r2SCAN+rVV10 gives a surface Mo atom (bonded to O and 10 Mo, and to C of the adsorbate; 1.1 Å below the adsorbate-free surface's top heavy atom; one of 3 alike) beside intact adsorbed C2H4 on Mo(110) surface with a 1/2 ML (2×1) oxygen overlayer in threefold sites (adsorbed at a surface density of 0.89 × 10¹⁴ per cm²) (remark: a bond of the surface opens) a bond length Mo-O of 2.05 Å, a shortest bond length Mo-Mo of 2.58 Å, a longest bond length Mo-Mo of 3.22 Å and a bond length Mo-C (to the adsorbate) of 2.48 Å.
r2SCAN+rVV10 gives a Mo atom (in Cl3MoO; bonded to O and 3 Cl, and to Ni and Al of the surface) of reacted MoOCl4 (split into Cl3MoO (on Al and Ni) and Cl (on Al and Ni)) on clean NiAl(110) surface (adsorbed at a surface density of 1.08 × 10¹⁴ per cm²) (remark: other products may be lower) a bond length Mo-O of 1.78 Å, a shortest bond length Mo-Cl of 2.40 Å, a longest bond length Mo-Cl of 2.52 Å, a bond length Mo-Ni (to the surface) of 2.26 Å, a bond length Mo-Al (to the surface) of 3.13 Å and a height above the adsorbate-free surface's top heavy atom of 2.0 Å.